Task: estimate the PBEsol ΔSCF on r²SCAN+rVV10 geometries result for a surface Ru atom (bonded to H, 6 Al and 4 Ru; level with the adsorbate-free surface's top heavy atom; one of 2 alike) beside reacted H2S (split into S (on Al and Ru) and 2 × H (on Ru)) on clean RuAl(110) (adsorbate coverage of 1.00 per nm²) (remark: its lab check passed, but had no case like this; its calibration, in a metal, may not carry over; other products may be lower).
Answer: core-level Ru 3d5/2 binding energy (from the Fermi level, calibrated to one measured line) 278.65 eV

Q: What does RPBE ΔSCF on r²SCAN+rVV10 geometries give for a surface Ru atom (bonded to H and 9 Ru; level with the adsorbate-free surface's top heavy atom) beside the adsorbed product of the step SiMe3(NMe2) → SiMe3* + NMe2* on bare Ru(0001) surface (adsorbate coverage of 0.99 per nm²) (remark: its lab check passed, but had no case like this; the product may have lower forms)?
A: The core-level Ru 3d5/2 binding energy (from the Fermi level, calibrated to one measured line) is 279.66 eV and the core-level Ru 3d5/2 binding-energy shift (relative to the substrate's own line) is -0.33 eV.